{"formula": "LiCu2S2", "sg": "No. 122", "xc": "r2SCAN", "variation of reflectance R with polarisation at 633 nm [points]": 0, "mean imaginary relative permittivity ε″ due to interband transitions in the 800–2500 nm range": 2.9, "⟨σ_abs⟩/V over the 700–1350 nm band for a small sphere in H₂O [μm² per μm³]": 39.3, "⟨σ_abs⟩/V over the 400–700 nm band for a small sphere in H₂O [μm² per μm³]": 6.3}
{"formula": "ScZr2Rh2PtIn3", "sg": "Amm2", "case": "(010) surface", "xc": "LDA", "work function Φ [eV]": 4.3}
{"formula": "ZnWN2", "sg": "No. 156", "xc": "HSE06", "enthalpy of formation [eV/atom]": -0.3}
{"formula": "CuAuSiTe3", "sg": "Cm", "xc": "HSE06", "calculated Eg (direct) [eV]": 0.84}